{"compound": "Cu2 Te4 Ti1 Zn1", "space_group": "P3₁", "system": "temperature: 900, doping: 19", "method": "r²SCAN with spin-orbit coupling", "electron inertial (conductivity) effective mass at 900 K for n = 10¹⁹ cm⁻³ [m₀]": 6.70, "(S²σ)_max for electron doping along the highest-PF axis (CRTA, τ = 10 fs, T = 900 K) [μW/(cm K²)]": 11.3, "conductivity effective mass m*_c for 10¹⁹ cm⁻³ p-type doping at 900 K [m₀]": 2.61, "maximum p-type power factor at 900 K (τ = 10 fs) [μW/(cm K²)]": 19.8, "maximum p-type power factor along the best axis at 900 K (τ = 10 fs) [μW/(cm K²)]": 24.5}
{"compound": "aluminium antimonate", "space_group": "I4₁md", "system": "temperature: 300", "method": "HSE06", "c-axis lattice thermal conductivity at 300 K from the Boltzmann transport equation with HSE06 [W m-1 K-1]": 30.97}
{"compound": "Ag1 O3 Te1", "space_group": "P2₁/m", "method": "DD-r²SCANH with spin-orbit coupling", "excess of the smallest direct bandgap over the fundamental bandgap at the DD-r2SCANH level [eV]": 0.19}
{"compound": "As1 Cl1 Hg1 Zn1", "space_group": "Pna2₁", "method": "r²SCAN", "density ρ [g/cm^3]": 5.41, "E_hull (compound itself excluded from the hull) [meV/atom]": 23, "cohesive energy of the solid [eV atom⁻¹]": 2.10}
{"compound": "Ni1 P4 Si5", "space_group": "P2₁", "method": "Meep, on r²SCAN with the gap of HSE06", "wire-grid polarizer extinction ratio at 365 nm [dB]": 41.2, "TM transmittance of the wire-grid polarizer at 365 nm [%]": 61}
{"compound": "α-stannous selenide(110) surface", "space_group": "Pnma", "method": "r²SCAN", "surface energy σ [J m⁻²]": 0.27}
{"compound": "zirconium(II) iodide", "space_group": "P6₃/mmc", "method": "r²SCAN+rVV10", "density ρ [g/cm^3]": 6.19, "E_hull (compound itself excluded from the hull) [meV/atom]": 22, "cohesive energy of the solid [eV atom⁻¹]": 3.99}
{"compound": "Mn3Fe4Co8Ni", "space_group": "Pm-3m", "method": "r²SCAN", "density ρ [g/cm^3]": 8.33, "E_hull (compound itself excluded from the hull) [meV/atom]": 43, "cohesive energy of the solid [eV atom⁻¹]": 4.60, "DOS at the Fermi level [per eV per atom]": 0.34}